Simulation summary

Within GGA-PBEsol, LaMn4Si2 [Cmmm] is found to have a mean atomic volume of 14 A^3/atom.

Within r2SCAN+rVV10, LiTmTe2(10-11) [#164] is found to have a surface energy γ of 0.6 J m-2.

Within r²SCAN, the (131) surface of NdCoSi2 [Cmcm] (no spin) is found to have an electron work function of 3.8 eV.

Cu7FeSn4Se4S8 [#1] was studied in HSE, where its calculated band-gap energy equals 0.5 eV.

Within HSE, Rb2PbO2 [#2] is found to have a calculated minimum direct band gap of 2.71 eV.

Fe2Co5Be(201) [#55] was studied in r²SCAN, where its surface energy γ equals 2.5 J m-2.

Heusler ThAu2In was studied in r²SCAN, where its theoretical density equals 13.49 g/cc, its energy above the convex hull of competing phases equals -40 meV atom⁻¹, its atomization energy per atom equals 4.49 eV atom⁻¹ and its N(EF) equals 0.48 per eV per atom.

Within RPBE, Y5Mg24(110) [#217] is found to have a ΔE_OH* (RPBE) of -1.99 eV, a RPBE adsorption energy of Cl of -2.47 eV and a difference in adsorption energy (Cl minus OH) calculated with the RPBE functional of -0.478 eV.